First-principles data

amorphous MgAl2O4, reaction Al-O + HF → Al-F + H-O of one molecule with one Al-O bond, at one 1.76 Å bond picked for a low transition state, with the attacked Al bonded to 4 O, and the leaving O to 2 Al and 1 Mg at angles of 109° and 151° to the bond, with the molecule beside it, before it reacts | r2SCAN+rVV10 (remark: a learned potential made the glass; other bonds change too) | Bader charge of the attacked Al: 2.48 e | Bader charge of the leaving O: -1.62 e | Bader charge of the molecule's F: -0.82 e | Bader charge of the transferred H: 0.72 e